Computed values

Task: estimate the PBEsol on HSE06 geometries result for the complex formed by a silicon dopant on a lanthanum site and a nitrogen dopant on an oxygen site in hexagonal La2O3 [P-3m1] (charge +1, spin 1/2, on the O site with 6 La at a mean 2.73 Å, about Cs symmetry, nucleus: La with 6 O at 2.37 to 2.68 Å and 1 N at 2.69 Å, 2.69 Å from the atom with the most spin, mean of 2 alike) (remark: this charge is never the stable one).
Answer: net spin on the atom (in its Voronoi cell) -0.001 electrons

Q: What does rev-vdW-DF2 give for the band of the Si-N stretch of NH2 bonded to Si (2 modes per cell) at the reacting site before the step N-H* + SiH3(NiPr2) → N-SiH3* + HNiPr2 on β-Si3N4(0001) with 6.0 NH2 and 6.0 NH per nm² (1.5 nm² cell) (remark: such values missed their lab check in r2SCAN+rVV10)?
A: The harmonic wavenumber (intensity-weighted mean) is 811 cm-1.

Task: estimate the RPBE result for an adsorbed Al 2-mer on O-modified Mo(110) (2×1 adlayer, θ = 1/2, threefold-coordinated sites) (lowest-energy configuration found, surface reaction allowed) (remark: the same calculation in r2SCAN+rVV10 missed its lab check; it reacts with the surface, and a lower structure may well be missing).
Answer: binding energy per atom against isolated adatoms (positive if bound) 0.56 eV, energy per atom relative to the bulk metal -0.18 eV and binding energy per atom against free atoms (positive if bound) 3.34 eV

Task: estimate the r2SCAN on HSE06 geometries result for a silver dopant on a gallium site in β-Ga2O3 [C2/m] (charge -1, spin 1/2, on the Ga site with 6 O at a mean 2.00 Å, about C1 symmetry, nucleus: O with 2 Ga at 1.81 to 1.90 Å and 1 Ag at 2.15 Å, 2.15 Å from the atom with the most spin) (remark: in a test radical the isotropic part was over 25% off the all-electron value).
Answer: isotropic ¹⁷O hyperfine coupling a -49.4 MHz and axial ¹⁷O hyperfine coupling b (A∥ = a + 2b) -21.7 MHz